Computed values

compound & symmetry & case & theory & remark & static dielectric constant & measured \\
\hline
BeZnS2 & P3m1 & - & PBEsol & - & 8.1 & - \\
zinc-blende BP & - & +1.5% (001) biaxial strain & PBEsol & - & 9.4 & unstrained BP (cubic, F-43m): static permittivity = 11 (298 K) \\
half-Heusler TiPdGe & - & - & PBEsol & - & 26.3 & - \\
LiBaBi & P6_3/mmc & - & PBEsol & doubtful & 31.2 & - \\
HfNiGe & F-43m & - & PBEsol & doubtful & 24.0 & - \\
ordered Sc0.5In0.5N & P3m1 & - & PBEsol & - & 13.1 & - \\
ZnGeN2 & R-3m & - & PBEsol & doubtful & 58.0 & - \\
ordered Sr0.25Ca0.75Te & Pm-3m & - & PBEsol & - & 12.9 & - \\
RbN3 & P4/mmm & - & PBEsol & - & 6.3 & - \\
LiBaAs & P6_3/mmc & - & PBEsol & doubtful & 30.4 & - \\
ZnSiN2 & P3m1 & - & PBEsol & doubtful & 10.5 & - \\
CdZn2SSe2 & I-4m2 & - & PBEsol & doubtful & 10.5 & - \\